{"compound": "Pd4Cu3Si", "space_group": "I4/mmm", "method": "DFT-r2SCAN", "number of 4d electrons per palladium atom in filled states": 9.4, "occupied Pd 4d band centre relative to E_F [eV]": -3.50, "number of 3d electrons per copper atom in filled states": 9.8, "occupied Cu 3d band centre relative to E_F [eV]": -2.46, "number of 3p electrons per silicon atom in filled states": 2.8, "occupied Si 3p band centre relative to E_F [eV]": -4.77}
{"compound": "Sc2CoAuGa4", "space_group": "Amm2", "method": "DFT-r2SCAN", "real part ε_1 of the complex permittivity for 633 nm light": 2.2, "absorptive part ε_2 of the complex permittivity for 633 nm light": 23}
{"compound": "Na3EuTi2Nb2O12", "space_group": "P1, No. 1", "method": "DFT-r2SCAN", "effective density of states in the valence band at room temperature [per cm³]": 4.7e+20, "spacing between the uppermost valence band and the next one of like spin [eV]": 0.01, "E_VBM − E_VBM(opposite spin) [eV]": 0.16}
{"compound": "KCdScCl6", "space_group": "P-31c, No. 163", "method": "r²SCAN+rVV10", "band center ε_3p − E_VBM of occupied Cl states [eV]": -1.22}
{"compound": "Ag3(O2)F2", "space_group": "C2/m, No. 12", "method": "DFT-HSE06", "calculated minimum direct band gap [eV]": 0.81}
{"compound": "YCu5Ga2", "space_group": "Immm, No. 71", "method": "DFT-r2SCAN", "mean atomic volume [Å3/atom]": 15.1}
{"compound": "Y6InS4", "space_group": "Cmcm", "method": "DFT-r2SCAN", "mean Y Bader volume [Å^3]": 17.5, "mean In Bader volume [Å^3]": 43.9, "mean S Bader volume [Å^3]": 27.1}
{"compound": "KMnP", "space_group": "P4/nmm, No. 129", "method": "r²SCAN+rVV10", "magnitude of C_Q(Mn) [MHz]": 22.5, "highest-frequency Mn NQR line [MHz]": 6.74, "V_zz(P) [×10²¹ V/m²]": -0.129, "electric field gradient asymmetry η at the phosphorus nucleus": 0.00}
{"compound": "Ce4WO10", "space_group": "I4/m, No. 87", "method": "r²SCAN+U", "spin splitting between the valence band edges [eV]": 1.14, "energy separation between the spin-up and spin-down conduction band minima [eV]": 0.03}
{"compound": "Sc7Zr", "space_group": "Pmm2, No. 25", "method": "DFT-r2SCAN", "number of 3d electrons per scandium atom in filled states": 1.8, "occupied Sc 3d band centre relative to E_F [eV]": -0.93, "number of 4d electrons per zirconium atom in filled states": 3.3, "occupied Zr 4d band centre relative to E_F [eV]": -1.00}
{"compound": "SrNiPt2Ga4", "space_group": "R-3m, No. 166", "method": "DFT-r2SCAN", "closest Ni–Ga contact distance [Å]": 2.55, "closest Pt–Ga contact distance [Å]": 2.57, "closest Sr–Ga contact distance [Å]": 3.21}
{"compound": "SiC3H9Cl", "space_group": "P21/m", "method": "r²SCAN+rVV10", "electron effective mass along [010] [m₀]": 0.53, "conduction-band effective mass at 18° from [10−1] [m₀]": 0.55, "conduction-band effective mass at 22° from [101] [m₀]": 0.57}
{"compound": "Ca3Co4Si4", "space_group": "I-43m", "method": "DFT-r2SCAN", "magnitude of C_Q(Co) [MHz]": 10.6, "highest-frequency Co NQR line [MHz]": 2.28, "V_zz(Si) [×10²¹ V/m²]": -4.40, "electric field gradient asymmetry η at the silicon nucleus": 0.00}
{"compound": "Sr3Au4Al2", "space_group": "C2/m, No. 12", "method": "DFT-r2SCAN", "mean Sr Bader volume [Å^3]": 19.4, "mean Au Bader volume [Å^3]": 35.5, "mean Al Bader volume [Å^3]": 12.2}
{"compound": "C19H17ClO2", "space_group": "P-1, No. 2", "method": "r²SCAN+rVV10", "mean atomic volume [Å3/atom]": 9.3}
{"compound": "CdAl2I8", "space_group": "C2/m, No. 12", "method": "r²SCAN+rVV10 shifted to the HSE06 gap", "photon energy at which the direct absorption coefficient reaches 1 μm⁻¹ [eV]": 3.48, "calculated offset of the absorption onset above the band gap [eV]": 0.21, "photon energy at which the direct absorption coefficient reaches 10 μm⁻¹ [eV]": 3.79, "absorption coefficient at 589 nm from direct transitions [per μm]": 0.00, "maximum theoretical PV efficiency for a 0.5-micrometer-thick absorber (direct absorption only) [%]": 1.4}